DFT results

Task: estimate the r2SCAN meta-GGA result for P substituting for Ru at the Σ7 (321)[-111] symmetric tilt grain boundary in CsCl-type RuAl (most stable site, one solute atom per 1.00 nm²).
Answer: shortest P-Ru distance from the solute 2.48 Å, shortest P-Al distance from the solute 2.51 Å, QTAIM charge of the P solute -1.31 e and P solute Voronoi volume 13.3 Å³